Calculated properties

Crystal & Symmetry & Case & Theory & Remark & Surface energy per unit area [J/m^2] \\
\hline
(100)-oriented K$_{2}$CdSnS$_{4}$ surface & I$\bar{4}$2m & 15.4 Å film & HSE12s & doubtful: it includes the strain energy of another functional's geometry & 0.20 \\
(101)-oriented KRh$_{2}$P$_{2}$ surface & I4/mmm & 7.4 Å film & DFT (LDA) & doubtful: it includes the strain energy of another functional's geometry & 1.24 \\
(100)-oriented MgScZr surface & P4/nmm & 8.0 Å film & DFT-HSE06 & doubtful: it includes the strain energy of another functional's geometry & 1.38 \\
(100)-oriented MgSc$_{2}$Sn$_{2}$ surface & P4/mbm & 7.4 Å film & DFT-r2SCAN & - & 1.17 \\
NaPbIrH6 & F-43m & (110) surface, 5.2 Å film & DFT-HSE06 & - & 0.18 \\
YScIn2N4 & P4mm & (110) surface, 9.4 Å film & DFT-r2SCAN & - & 0.97 \\
(100)-oriented Sc$_{4}$TiN$_{4}$ surface & I4/m & 13.9 Å film & DFT-HSE06 & doubtful: it includes the strain energy of another functional's geometry & 1.92 \\
(010)-oriented CaNiAl surface & Pbcm & 11.2 Å film & DFT-HSE06 & doubtful: it includes the strain energy of another functional's geometry & 1.35 \\
(101)-oriented MgSc$_{5}$Pt$_{4}$ surface & P4/mmm & 9.8 Å film & DFT-HSE06 & doubtful: it includes the strain energy of another functional's geometry & 1.63 \\
InGa4As4Sb & Imm2 & (100) surface, 4.1 Å film & N12 & doubtful: it includes the strain energy of another functional's geometry & 0.39 \\
Pt2Te & P63/mmc & (10-10) surface, 13.5 Å film & r²SCAN+SOC & doubtful: it includes the strain energy of another functional's geometry & 1.41 \\
(11$\bar{2}$0)-oriented BeZn$_{4}$S$_{5}$ surface & R3m & 3.7 Å film & DFT-PBEsol & - & 0.41 \\